## substitutional Ru at the Σ5(210)[001] symmetric tilt grain boundary in fcc Cu, 30-site bicrystal (narrowest width 3.6 Å, GBs 12 Å apart) with one Ru per 0.14 nm² of GB, stretched normal to the GB plane at 0 K with the lateral cell vectors frozen, strain defined with respect to the clean GB cell's length
r2SCAN results
remark: not fully relaxed
largest void radius at 30% strain (measured to the nearest nucleus): 3.1 angstrom
largest lateral slip between neighbouring atoms at 30% strain: 0.4 angstrom